Mg5Rh4Ir [P4/mmm]
functional: r2SCAN
N(EF) with SOC: 0.56 per eV per atom
cohesive energy Ec including the spin-orbit interaction: 4.02 eV/atom

Ta₂Ir₂SnGe [Pm]
functional: r2SCAN
r2SCAN band gap without spin-orbit coupling: 1.11 eV

Ti₄GeSiC₂ [P6̄m2]
functional: r2SCAN
ρλ product along the least favorable axis: 20.8 ×10⁻¹⁶ Ω m²

Sr₄Pt₂Ag [R3̄m]
functional: r2SCAN
shear modulus: 15.9 GPa
elastic modulus (E): 42.2 GPa
Poisson's ratio (μ): 0.32
density: 6.89 g/cm³
bulk modulus B: 40.1 GPa
universal anisotropy factor AU: 0.65

La₃NiCu₃ [C2/m]
functional: r2SCAN
Ni–Cu nearest-neighbor distance: 2.45 angstrom
nearest-neighbour spacing d(Cu–Cu): 2.47 angstrom
La–Ni nearest-neighbor distance: 2.91 angstrom
La–Cu nearest-neighbor distance: 2.97 angstrom

TiVCu [P4/nmm]
functional: r²SCAN + spin-orbit coupling
orbital magnetic moment of titanium with spins along c: -0.003 μ_B
orbital magnetic moment of vanadium with spins along c: -0.012 μ_B
Ti orbital moment for magnetization along [110]: -0.003 μ_B
V orbital moment for magnetization along [110]: -0.013 μ_B

C26H20Eu2N4O18 [P-1]
functional: r²SCAN+rVV10 shifted to the HSE06 gap
RI (long-wavelength limit): 1.75
high-frequency dielectric constant ε∞: 3.05
optical constant n at 589 nm: 1.80
optical anisotropy Δn in the long-wavelength limit: 0.311
optical anisotropy Δn (589 nm): 0.335
Abbe coefficient: 11

Bi2Ga2Cr2O9 [Pbam]
functional: r²SCAN+U
total magnetic moment per atom: 0.00 μB/atom